Simulation summary

Formula, Space group, Theory, Remark, top zone-centre optical mode [1/cm]
antiperovskite Y3TlC, -, GGA-PBEsol, without LO-TO splitting, 322
tetragonal YPd6Ga, "P4/mmm, no. 123", MACE-MPA-0 (machine-learned potential), without LO-TO splitting, 185
Na2TlNbO4, I-42m, GGA-PBEsol, without LO-TO splitting, 794
CoSc3N, Pm-3m, PET-OMat-S (machine-learned potential), without LO-TO splitting, 468